DFT (r2SCAN) predicts that Ba<sub>4</sub>Zr<sub>4</sub>Al<sub>14</sub>Te (barium zirconium aluminum telluride) in P4/mmm, no. 123 has a calculated band gap of 0.00 eV.

DFT (r2SCAN) gives La<sub>3</sub>CuS<sub>5</sub> (lanthanum copper sulfide) in Pnma, no. 62 a volume per atom of 23.1 Å^3/atom.